First-principles data

## diamond-cubic Ge (space group Fd-3m), Ga–vacancy defect pair (Ga_Ge–V_Ge), at the measured lattice, charge -2, spin 1/2, about Cs symmetry, nucleus: Ge with 3 Ge at 2.49 to 2.52 Å, with the most spin, mean of 2 alike
PBEsol on HSE06 geometries results
remark: probably depends on the cell's size; sensitive to the k-mesh; the isotropic part lacks core polarization
isotropic ⁷³Ge hyperfine coupling a: -108 MHz
axial ⁷³Ge hyperfine coupling b (A∥ = a + 2b): -4.42 MHz